Y2Hf2Sn2N (I4/mmm) | DFT (r2SCAN) | (ρλ)_max (worst transport axis): 23.7 ×10⁻¹⁶ Ω m²
LaMgGe2 (Pnma) | DFT (r2SCAN) | interband imaginary permittivity ε″ at 0.5 eV: 46 | interband imaginary permittivity ε″ at 0.75 eV: 42 | interband imaginary permittivity ε″ at 1 eV: 33 | interband imaginary permittivity ε″ at 1.25 eV: 19 | interband imaginary permittivity ε″ at 1.5 eV: 18 | interband imaginary permittivity ε″ at 2 eV: 17